First-principles data

BLYP run on La2HfO5 [C2/c], substitutional Cl impurity at the O site (site 1 of 3), 2.5% Cl substitution finished: net spin magnetization integrated over the cell = 1 μB, highest spin magnetic moment among all atomic sites = 0.144 μB
r²SCAN-L run on HfV2MoO6 [R3], substitutional Ta impurity at the vanadium site (site 1 of 2), 1 out of 8 (remark: doubtful) finished: net spin magnetization integrated over the cell = 8 μB, highest spin magnetic moment among all atomic sites = 2.241 μB
HISS run on GaAl6N3P4 [R3m], neutral Al vacancy (site 1 of 6), supercell of 42 atoms (remark: doubtful) finished: net spin magnetization integrated over the cell = 0.111 μB, highest spin magnetic moment among all atomic sites = 0.062 μB
r2SCAN meta-GGA run on BaCaCuBiO5 [P4mm], Cl substituting for O (4-fold site), 1 in 20 (remark: doubtful) finished: net spin magnetization integrated over the cell = 1.298 μB
LDA+U run on RbVOBr4 [C2], neutral H interstitial, 28-atom cell finished: net spin magnetization integrated over the cell = 1 μB, highest spin magnetic moment among all atomic sites = 1.075 μB
r2SCAN meta-GGA run on Al3AsSb2 [I-4m2], substitutional Ge impurity at the As site, 1 out of 9 (remark: doubtful) finished: net spin magnetization integrated over the cell = 0.250 μB, highest spin magnetic moment among all atomic sites = 0.040 μB
BEEF-vdW run on Ba2ZrTiO6 [Fm-3m], substitutional In impurity at the Ti site, 1 out of 4 (remark: doubtful) finished: net spin magnetization integrated over the cell = 0.345 μB, highest spin magnetic moment among all atomic sites = 0.027 μB
DFT-LDA run on CdSb2O6 [P-31m], substitutional Sn impurity at the Sb site, 1 out of 6 finished: net spin magnetization integrated over the cell = 1 μB, highest spin magnetic moment among all atomic sites = 0.060 μB
HSE06 hybrid DFT run on rock-salt rubidium bromide [Fm-3m], substitutional S impurity at the Br site, 1 out of 16 finished: net spin magnetization integrated over the cell = 1 μB, highest spin magnetic moment among all atomic sites = 0.509 μB
mBJ run on Y2Zr2O7 (yttrium zirconate) [C2/m], substitutional F impurity at the O site (4-fold site), 1 out of 21 finished: net spin magnetization integrated over the cell = 1 μB, highest spin magnetic moment among all atomic sites = 0.405 μB
DFT-LDA run on monoclinic tungsten trioxide [P21/c], substitutional Pd impurity at the W site (site 1 of 2), 1 out of 8 (remark: doubtful: the moment doesn't fit the electron count, so bands are partly filled on this k-mesh) finished: net spin magnetization integrated over the cell = 1.333 μB, highest spin magnetic moment among all atomic sites = 0.129 μB
r2SCAN meta-GGA run on Cu2MnZrS4 [Fmm2], neutral H in an interstitial position, supercell of 32 atoms finished: net spin magnetization integrated over the cell = 1 μB, highest spin magnetic moment among all atomic sites = 4.263 μB
r2SCAN meta-GGA run on Pb2SnSeTe2 [P3m1], neutral antisite Se on the Sn sublattice, supercell of 24 atoms finished: net spin magnetization integrated over the cell = 2 μB
DFT (PBEsol) run on AsP3, substitutional Se impurity at the As site in a sheet, 1 out of 12 finished: net spin magnetization integrated over the cell = 1 μB, highest spin magnetic moment among all atomic sites = 0.300 μB
r2SCAN meta-GGA run on orthorhombic perovskite yttrium scandate, substitutional Nb impurity at the Y site, 25% Nb substitution finished: net spin magnetization integrated over the cell = 2 μB
r²SCAN+D3(BJ)-ATM run on Zn4P6N12O [I-43m], substitutional Sb impurity at the Zn site, 1 out of 8 finished: net spin magnetization integrated over the cell = 1 μB, highest spin magnetic moment among all atomic sites = 0.211 μB
HLE17 run on Ba2AlTaO6 [Fm-3m], neutral Ta-on-Al antisite, 40-atom cell (remark: doubtful: the moment doesn't fit the electron count, so bands are partly filled on this k-mesh) finished: net spin magnetization integrated over the cell = 1.33 μB, highest spin magnetic moment among all atomic sites = 0.541 μB
DFT (PBEsol) run on wolframite-type GaTaO4 [P2/c], P substituting for O (next to 1 Ga and 2 Ta), 1 in 16 finished: net spin magnetization integrated over the cell = 1 μB, highest spin magnetic moment among all atomic sites = 0.119 μB
r²SCAN+D3(BJ)-ATM run on Na5MoNO4 [Cmcm], substitutional S impurity at the N site, 1 out of 4 finished: net spin magnetization integrated over the cell = 1 μB
r²SCAN+rVV10 run on InGaAlP3 [Pm], substitutional Pb impurity at the Ga site (site 1 of 2), 1 out of 4 (remark: doubtful) finished: net spin magnetization integrated over the cell = 0.259 μB, highest spin magnetic moment among all atomic sites = 0.037 μB
r2SCAN meta-GGA run on Ba3SrTa2O9 [P63/m], neutral Sr-on-Ta antisite, 30-atom cell finished: net spin magnetization integrated over the cell = 3.001 μB
HISS run on UWB4 [Cmmm], neutral U vacancy, supercell of 24 atoms (remark: doubtful) finished: net spin magnetization integrated over the cell = 5.98 μB
r2SCAN meta-GGA run on Ra2YOsO6 [Fm-3m], substitutional Se impurity at the O site, 1 out of 18 (remark: not the ground state) finished: net spin magnetization integrated over the cell = 9 μB, highest spin magnetic moment among all atomic sites = 1.621 μB
r2SCAN meta-GGA run on ε-molybdenum trioxide, substitutional In impurity at the Mo site, 1 out of 8 finished: net spin magnetization integrated over the cell = 3 μB, highest spin magnetic moment among all atomic sites = 1.519 μB